{"formula": "WPtSi", "sg": "Pnma", "xc": "PET-OMAD-S (machine-learned potential)", "bulk modulus B0 [GPa]": 249}
{"formula": "SnGeTe2", "sg": "Pm", "xc": "DFT-LDA", "bulk modulus B0 [GPa]": 39}
{"formula": "InSb3Se2Te4", "sg": "R3m", "xc": "SevenNet-0+D3(BJ) (machine-learned potential)", "bulk modulus B0 [GPa]": 43}
{"formula": "B1 ScS", "xc": "PET-OMAD-S (machine-learned potential)", "bulk modulus B0 [GPa]": 105}
{"formula": "Fe3CoNi8", "sg": "Pmmm", "xc": "MACE-MPA-0 (machine-learned potential)", "bulk modulus B0 [GPa]": 207}
{"formula": "zinc-blende HgTe", "expt.": "bulk modulus = 42.3 GPa (zincblende)", "xc": "DFT (PBE)", "bulk modulus B0 [GPa]": 34}
{"formula": "ordered Mg0.5Cd0.5Ag", "sg": "Fm-3m", "xc": "DFT (r2SCAN)", "bulk modulus B0 [GPa]": 81}
{"formula": "NaLaSn2O6", "sg": "P4/mmm", "xc": "MACE-MPA-0 (machine-learned potential)", "bulk modulus B0 [GPa]": 153}
{"formula": "ScAlTa2O8", "sg": "P2", "xc": "SevenNet-l3i5 (machine-learned potential)", "bulk modulus B0 [GPa]": 192}
{"formula": "Ga4TeSe2S", "sg": "P3m1", "xc": "MACE-MPA-0+D3(BJ) (machine-learned potential)", "bulk modulus B0 [GPa]": 33}
{"formula": "SnSSe", "sg": "P2/m", "xc": "vdW-DF-cx", "bulk modulus B0 [GPa]": 39}
{"formula": "AgLiS", "sg": "Cmcm", "xc": "DFT (PBEsol)", "bulk modulus B0 [GPa]": 23}
{"formula": "Mg2TiSiO6", "sg": "Cm", "xc": "rigid-ion Morse (force field)", "bulk modulus B0 [GPa]": 123}
{"formula": "VFeNiGe", "sg": "F-43m", "xc": "SevenNet-l3i5 (machine-learned potential)", "bulk modulus B0 [GPa]": 222}
{"formula": "ZrVN2", "sg": "P-6m2", "xc": "PET-OMat-S (machine-learned potential)", "bulk modulus B0 [GPa]": 252}
{"formula": "chalcopyrite ZnSiAs2", "sg": "I-42d", "case": "constrained to the ZnGeAs2 lattice", "xc": "PET-OMAD-S (machine-learned potential)", "bulk modulus B0 [GPa]": 58}
{"formula": "MgGeAs2", "sg": "I-42d", "xc": "PET-OMAD-S (machine-learned potential)", "bulk modulus B0 [GPa]": 55}
{"formula": "Fe2Co3PdNi2", "sg": "Pmm2", "xc": "EAM (force field)", "bulk modulus B0 [GPa]": 157}
{"formula": "CdCl2", "sg": "R-3m", "xc": "DFT-LDA", "bulk modulus B0 [GPa]": 31}
{"formula": "In2Ga2AlN5", "sg": "C222", "xc": "PET-OMAD-S (machine-learned potential)", "bulk modulus B0 [GPa]": 161}
{"formula": "ordered In0.5Ga0.5Sb", "sg": "R-3m", "xc": "DFT (PBE)", "bulk modulus B0 [GPa]": 51}
{"formula": "wurtzite InP", "expt.": "InP (cubic, F-43m): bulk modulus = 71 GPa", "xc": "DFT-LDA", "bulk modulus B0 [GPa]": 71}
{"formula": "In2Al2As3P", "sg": "Pm", "xc": "PET-MAD-S 1.6 (machine-learned potential)", "bulk modulus B0 [GPa]": 63}
{"formula": "ilmenite-type MgGeO3", "sg": "R-3", "expt.": "bulk modulus = 187 GPa (ilmenite structure, isothermal, pressure derivative assumed 4, static compression)", "xc": "rigid-ion Morse (force field)", "bulk modulus B0 [GPa]": 188}